Computed values

Crystal	Space group	Functional	Result
LiBeF3	R-3c, rhombohedral	r²SCAN0	theoretical band gap 12.01 eV
ScTiN2	R-3m, rhombohedral	r2SCAN meta-GGA	volume 10.3 Å³ per atom
SmNi4Cd	F-43m, cubic	DFT (PBEsol)	volume 14.1 Å³ per atom
SrTi(BO3)2	P-31c	r2SCAN meta-GGA	shear modulus 50 GPa